(100) CrRh2Se4 surface (C2/m), terminated by half a plane of Cr over 2 Se; r2SCAN meta-GGA; surface energy 0.7 J/m2
(110) Ba3InO surface (Pm-3m), terminated by half a plane of Ba over BaInO; r2SCAN+rVV10; outer atoms move out from slab middle (Ba) -0.35 Å
Rb3MnH5 (I4/mcm), (100) surface, ending in Rb over 2 H, from the bulk band edges; HSE06 hybrid DFT; electron affinity -1.1 eV
Nb4Mo3Ru (Pmmm), (011) surface, ending in half a plane of NbRu over NbMo; r2SCAN meta-GGA; outer atoms move out from slab middle (Nb) -0.24 Å; outer atoms move out from slab middle (Ru) -0.32 Å
Cd4Se3S (Pmn21), Se on S's site, in the growth that favours it most; r2SCAN+rVV10 with HSE06 band edges; formation energy with Fermi level in mid gap -0.03 eV
(001) Sc2Se2Te surface (Immm), terminated by half a plane of Te over Sc, from the bulk band edges; HSE06 hybrid DFT; ionization energy 6.3 eV
paratellurite (O2Te), Ho at the Te position (Ho_Te), at the defect's most favorable μ limit; r2SCAN with HSE06 band edges; formation energy with Fermi level in mid gap 1.04 eV
(100) Pt4Si surface (P4/nmm), terminated by Pt4Si over Pt4Si; r2SCAN meta-GGA; outer atoms move out from slab middle (Si) 0.05 Å